According to r²SCAN+rVV10 with dielectric-dependent hybrid r²SCAN band edges, a ZnSnP2(110)/AlInAs2(112) [zincblende (110)] heterostructure, coincidence cell 4 (remark: not checked against measurements) has a valence offset (film less substrate) of -0.09 eV and a conduction offset (film less substrate) of 0.10 eV.